First-principles data

Formula & Symmetry & System & Functional & Mean atomic volume [Å^3/atom] \\
\hline
Ta3W2Mo3 & Imm2 & +0.5% equibiaxial strain in (010) & PBEsol & 16 \\